Calculated properties

According to PBEsol on rescaled r2SCAN geometries (VASP), the Te_Si substitutional defect at a (0001) double Shockley SF (DSSF) with (6,2) stacking in hexagonal CSi in #186 (4H polytype, Zhdanov notation read towards the Si face, charge state 0) (remark: not checked against measurements; the charge may not stay on the guest; a lower structure may be missing) has a stacking-fault segregation energy (site closest to the fault plane, bulk h-site reference, negative if favorable) of -0.719 eV.

At the RPBE on rescaled r2SCAN geometries level, the Ru_Cu-N_i pair in cubic Cu in #225 (108-atom host supercell) (remark: not checked against measurements) shows a binding energy Eb in the most energetically favorable arrangement identified (positive values indicate attraction) of 0.648 eV.

According to r2SCAN-D4//ωB97X-D3(BJ), the gas-phase protolysis MoH2Cp2 + CH3OH → MoH2(CH3O)Cp + CpH (remark: the same calculation in ωB97M-V missed its lab check on transition metals' reaction enthalpies) has a heat of reaction ΔH at 298 K of 129.6 kJ/mol.

At the DFT-PBEsol level, a substitutional Sn impurity at the Al site (Sn_Al) in C16 Al2Cu (remark: not checked against measurements) shows an algebraically smallest eigenvalue of Pij, the elastic dipole tensor (positive if the crystal expands) of 4.6 eV, an intermediate eigenvalue of the elastic dipole tensor (positive for lattice expansion) of 5.4 eV and a largest eigenvalue of the defect force-dipole tensor (positive when the defect expands the lattice) of 6.9 eV.

At the r2SCAN+rVV10//rev-vdW-DF2 level, atomic iodine adsorbed on ruthenium (0001) with oxygen preadsorbed at 11.8 atoms/nm² (1.02 nm² surface supercell) (remark: the same calculation in rev-vdW-DF2 missed its lab check on clean surfaces) shows a binding energy to the surface (negative if bound) of -2.55 eV and an E_ads − E_ads(clean surface), positive if weaker of 1.35 eV.

At the LDA on r2SCAN+rVV10 geometries level, a free-standing (-101) slab of monoclinic (P21/c) Hf0.5Zr0.5O2 with 8 cation layers (alternating planes of hafnium and zirconium, subjected to a biaxial strain of -1.5%, pristine surfaces) (remark: not checked against measurements) shows an E_surf (mean of both faces, relative to the equally strained crystal) of 1.67 J/m^2, an E − E_bulk(monoclinic P21/c, unstrained) of 439.5 meV per cation, an excess energy of the equally strained parent bulk over the zero-strain bulk monoclinic polymorph (P21/c) of -4.3 meV per cation and an unsigned vacuum potential jump ΔV_vac between opposite faces of 0.00 eV.

According to transition-state theory on rev-vdW-DF2//r2SCAN+rVV10, MoCl5 adsorbed on a full inhibitor layer of p-toluidine (bound by toluidine → C7H8N* + ½ H2; 2.0 per nm²), less one molecule per cell, on W (110), bare (1.48 nm² surface unit cell) (remark: not checked against measurements; with estimated vibrations) has an activation energy of non-dissociative desorption at 400 °C (Arrhenius) of 6.99 eV, a log10 of the molecular desorption rate constant in s⁻¹ at 250 °C of -48.7, a log10 of the molecular desorption rate constant in s⁻¹ at 400 °C of -33.7 and a log10 of the molecular desorption rate constant in s⁻¹ at 550 °C of -24.2.

At the DFT-r2SCAN level, the antiphase boundary with (110) as its boundary plane in cubic SZn in #216 (after in-plane rigid-body translation from the ideal configuration) (remark: not checked against measurements) shows a fault energy per unit area of 2539 mJ/m².